crystal; space group; case; method; remark; conduction band minimum below the vacuum level [eV]
Sr2ZrO4; Pbam; (010) slab, film 15.3 angstroms in thickness; r2SCAN+rVV10; -; 1.10
ScBi4SbTe9; Cm; two-dimensional crystal, 1L nanosheet; r2SCAN+rVV10; doubtful; 4.31
Hg2Zn3Te5; R3m; (11-20) surface, 4.4 Å film; HSE06; -; 3.17
NaHgPS4; I-4; (100) surface, 15.9 Å film; HLE17; doubtful: the cells may differ in a second way, such as a distortion that only some of them made, so their differences needn't come from the stated change; 4.29
NaScS2; R-3m; (11-20) slab, film 7.4 angstroms in thickness; r2SCAN+rVV10; -; 3.03
BiTe2Br4; P-1; sheet, 1 layer; r2SCAN+rVV10; -; 5.79
CuMnBiSe3; P21/m; (010) slab, film 3.9 angstroms in thickness; PBEsol; not the ground state; 4.59
RhTeCl; C2/m; two-dimensional crystal, 1L nanosheet; LDA; -; 4.63
ordered GaTe0.375Se0.625; Cm; two-dimensional crystal, number of layers: 2; r2SCAN+rVV10; doubtful; 4.17
ScNb2O6; P21/c; (010) surface, 9.5 Å film; PBEsol; -; 4.27
AuHS; Aem2; sheet, 3 layers; rVV10; -; 3.05
SnGe8C; R3m; (11-20) surface, 7.9 Å film; r2SCAN; -; 4.61
ordered Hf0.5Zr0.25Ti0.25Se2; P2/m; two-dimensional crystal, number of layers: 2; HISS+SOC; -; 5.09
AcSbOSe2; P4/nmm; two-dimensional crystal, 1L nanosheet; HSE06+D3(BJ); -; 4.87
Sc6TeO12; R-3; (11-20) slab, film 9.2 angstroms in thickness; N12-SX; -; 1.52
SrGeSe3; C2/m; (001) slab, film 18.8 angstroms in thickness; LDA; -; 3.98